DFT results

Ti_Al in 2H-AlN (charge 0, spin 1/2, about Cs symmetry, nucleus: Ti with 4 N at 1.96 to 2.06 Å, part of the defect and with the most spin) was studied in r2SCAN on HSE06 geometries (remark: transition-metal guests' couplings missed their lab check; much of the isotropic part may be the PAW potential's error; the orbital term is left out, and may be large; in a test radical the isotropic part was over 25% off the all-electron value), where its isotropic HFCC of titanium-47 equals 22.4 MHz.